Compound  Space group  System  Theory  Remark  Density of states N(E) averaged over approximately EF ± 0.4 eV [states/eV per atom]
tantalum zirconium sulfide TaZrS4  P2/m, monoclinic  phosphorus incorporated on the sulfur sublattice (PS) (next to 2 Ta and 1 Zr), site fraction 1/16  r2SCAN+D3(BJ)  doubtful: the average over energy may be far from the value at the Fermi level itself, and can even change the other way  0.343
platinum silicide Pt3Si  Pnma, orthorhombic  arsenic incorporated on the silicon sublattice (AsSi), site fraction 1/8  hybrid DFT (HSE06)  -  0.230
calcium platinum phosphide CaPtP  P2_13, cubic  neutral vacancy on the phosphorus sublattice (VP), calculated in a cell of 24 atoms  BLYP  doubtful: the average over energy may be far from the value at the Fermi level itself, and can even change the other way  0.444
CaLaNi4In2  Pmm2  neutral La-on-In antisite (site 1 of 2), 32-atom cell  hybrid DFT (HSE06)  -  0.498
hafnium titanium chromium carbide Hf4TiCrC4  C2/m, monoclinic  -  mBEEF  -  0.555
intermetallic Nb2CuZn3  P6_3/mmc, hexagonal  lithium incorporated on the zinc sublattice (LiZn), site fraction 1/18  HSE03  -  0.736
Ta4Nb2C3  P3m1  -  DFT-PBEsol  -  0.342
La2TiIr4Ge3  C222  Cu substituting for Ir (site 1 of 3), 1 in 12  hybrid DFT (HSE06)  -  0.514